DFT results

formula & symmetry & system & theory & magnetic moment [Bohr magnetons per atom] \\
\hline
DyRh2Si2 & I4/mmm & - & HSE06 & 1.0 \\
NiPd & P3m1 & (11-20) slab, film thickness 6.6 Å & r2SCAN & 0.6 \\
CoPt3Ni3 & - & (010) film, about 7 Å thick (on the ordered crystal's own axes), with Pd for the outermost Pt & HSE06 & 0.9 \\
hcp Ni & P63/mmc & (11-20) slab, film thickness 4.9 Å & LDA & 0.7 \\